| Compound | Symmetry | Theory | Density [g/cm³] | Cohesive energy [eV/atom] | States at Fermi level [per eV per atom] |
|---|---|---|---|---|---|
| Sc3TaC2NBr | P63mc | r²SCAN | 6.48 | 6.45 | 0.302 |